Computed values

When Ir on Ga's site in InGaZnO4 in P2/m (Ga and Zn ordered in rows, charge +1, spin 1/2, about Cs symmetry, nucleus: O with 1 Ir at 1.89 Å, 2 Zn at 2.05 to 2.07 Å and 1 Ga at 2.23 Å, 1.89 Å from the atom with the most spin) is calculated with r²SCAN on HSE06 geometries (remark: in a test radical the isotropic part was over 25% off the all-electron value), the a_iso(¹⁷O) is -19.3 MHz and the anisotropic ¹⁷O hyperfine coupling constant b (A∥ = a + 2b) is -21.4 MHz.

We ran DD-PBE0 on HSE06 geometries on a Vac_O-F_O pair in α-Al2O3 in #167 (charge 0, spin 1/2, about C1 symmetry, nucleus: O with 4 Al at 1.85 to 1.97 Å, 3.37 Å from the atom with the most spin) and found that its a_iso(¹⁷O) is -28.3 MHz, its anisotropic ¹⁷O hyperfine coupling constant b (A∥ = a + 2b) is -2.91 MHz, its ¹⁷O quadrupolar coupling constant C_Q is 2.23 MHz and its spin density integrated over the atom's Voronoi cell is 0.021 electrons.

When interstitial Ta in monoclinic HfO2 in P21/c (charge 0, spin 1/2, about C1 symmetry, nucleus: O with 4 Hf at 2.13 to 2.31 Å and 1 Ta at 2.19 Å, 2.19 Å from the atom with the most spin) is calculated with hybrid DFT (HSE06), the a_iso(¹⁷O) is -17.8 MHz, the anisotropic ¹⁷O hyperfine coupling constant b (A∥ = a + 2b) is -1.16 MHz, the ¹⁷O quadrupolar coupling constant C_Q is 1.96 MHz, the EFG asymmetry parameter η is 0.74, the spin density integrated over the atom's Voronoi cell is 0.011 electrons and the atomic s spin population ρ_s (PAW sphere) is 0.002 electrons.

We ran hybrid DFT (HSE06) on a N_i center in HfZrO4 in #7 (polar orthorhombic phase, Hf and Zr in alternate (001) planes, charge -2, spin 1/2, about C1 symmetry, nucleus: O with 1 N at 2.05 Å, 3 Zr at 2.12 to 2.75 Å and 1 Hf at 2.14 Å, part of the defect, 2.05 Å from the atom with the most spin) (remark: this charge is never the stable one) and found that its a_iso(¹⁷O) is -88.9 MHz, its anisotropic ¹⁷O hyperfine coupling constant b (A∥ = a + 2b) is -33.9 MHz, its spin density integrated over the atom's Voronoi cell is 0.206 electrons, its atomic s spin population ρ_s (PAW sphere) is 0.011 electrons and its N_p↑ − N_p↓ in the atom's PAW sphere is 0.174 electrons.

We ran hybrid DFT (HSE06) on a P_Si-B_Si pair in low quartz (SiO2) (charge -1, spin 1/2, about C1 symmetry, nucleus: O with 1 Si at 1.60 Å and 1 P at 1.75 Å, 1.75 Å from the atom with the most spin) (remark: this charge is never the stable one) and found that its a_iso(¹⁷O) is -187 MHz, its anisotropic ¹⁷O hyperfine coupling constant b (A∥ = a + 2b) is -27.9 MHz, its ¹⁷O quadrupolar coupling constant C_Q is -6.25 MHz, its EFG asymmetry parameter η is 0.44, its spin density integrated over the atom's Voronoi cell is 0.180 electrons and its atomic s spin population ρ_s (PAW sphere) is 0.021 electrons.

We ran DD-PBE0 on HSE06 geometries on a Vac_In-Ga_In pair in c-In2O3 (charge 0, spin 1/2, on the In site with 6 O at a mean 2.19 Å and the In site with 6 O at a mean 2.19 Å, about C1 symmetry, nucleus: O with 1 O at 1.31 Å and 2 In at 2.45 to 2.49 Å, with the most spin) and found that its a_iso(¹⁷O) is -49.5 MHz, its anisotropic ¹⁷O hyperfine coupling constant b (A∥ = a + 2b) is -86.6 MHz and its spin density integrated over the atom's Voronoi cell is 0.495 electrons.

When a Vac_Ti center in rutile TiO2 (charge 0, spin 1, about C1 symmetry, nucleus: O with 3 Ti at 1.93 to 2.05 Å, 2.65 Å from the atom with the most spin) is calculated with PBEsol on HSE06 geometries (remark: the state is in doubt), the a_iso(¹⁷O) is -2.41 MHz, the anisotropic ¹⁷O hyperfine coupling constant b (A∥ = a + 2b) is -2.59 MHz, the ¹⁷O quadrupolar coupling constant C_Q is 1.22 MHz and the spin density integrated over the atom's Voronoi cell is 0.029 electrons.

We ran PBEsol on HSE06 geometries on a Vac_Zn-Mg_Zn pair in wurtzite ZnO in #186 (charge -1, spin 1/2, about Cs symmetry, nucleus: O with 3 Zn at 2.00 to 2.01 Å, with the most spin) and found that its a_iso(¹⁷O) is -16.2 MHz, its anisotropic ¹⁷O hyperfine coupling constant b (A∥ = a + 2b) is -54.4 MHz, its ¹⁷O quadrupolar coupling constant C_Q is -2.48 MHz and its spin density integrated over the atom's Voronoi cell is 0.382 electrons.

We ran hybrid DFT (HSE06) on a H_i-Al_Si pair in Si2N2O in #36 (charge +1, spin 1/2, about C1 symmetry, nucleus: O with 2 Si at 1.60 to 1.64 Å, 2.64 Å from the atom with the most spin) and found that its a_iso(¹⁷O) is -11.2 MHz, its anisotropic ¹⁷O hyperfine coupling constant b (A∥ = a + 2b) is -5.56 MHz, its ¹⁷O quadrupolar coupling constant C_Q is -5.03 MHz, its EFG asymmetry parameter η is 0.27, its spin density integrated over the atom's Voronoi cell is 0.029 electrons and its atomic s spin population ρ_s (PAW sphere) is 0.002 electrons.

We ran hybrid DFT (HSE06) on a Ni_Ga center in monoclinic Ga2O3 (charge 0, spin 1/2, on the Ga site with 6 O at a mean 2.00 Å, about C1 symmetry, nucleus: O with 3 Ga at 1.85 to 2.03 Å and 1 Ni at 2.12 Å, 2.12 Å from the atom with the most spin) and found that its a_iso(¹⁷O) is -48.9 MHz, its anisotropic ¹⁷O hyperfine coupling constant b (A∥ = a + 2b) is -12.8 MHz, its ¹⁷O quadrupolar coupling constant C_Q is -2.59 MHz, its EFG asymmetry parameter η is 0.47, its spin density integrated over the atom's Voronoi cell is 0.071 electrons and its atomic s spin population ρ_s (PAW sphere) is 0.006 electrons.

We ran DD-PBE0 on HSE06 geometries on a H_i center in HfSiO4 in #141 (charge 0, spin 1/2, about C2 symmetry, nucleus: O with 1 Si at 1.64 Å and 2 Hf at 2.14 to 2.21 Å, 2.04 Å from the atom with the most spin, mean of 2 alike) (remark: this charge is never the stable one) and found that its a_iso(¹⁷O) is -42.1 MHz, its anisotropic ¹⁷O hyperfine coupling constant b (A∥ = a + 2b) is -10.9 MHz and its spin density integrated over the atom's Voronoi cell is 0.061 electrons.

We ran r²SCAN on HSE06 geometries on a Zr_i center in baddeleyite (ZrO2) (charge +1, spin 1/2, about C1 symmetry, nucleus: O with 4 Zr at 2.13 to 2.26 Å, 4.7 Å from the atom with the most spin) (remark: in a test radical the isotropic part was over 25% off the all-electron value) and found that its a_iso(¹⁷O) is -6.44 MHz and its anisotropic ¹⁷O hyperfine coupling constant b (A∥ = a + 2b) is -2.14 MHz.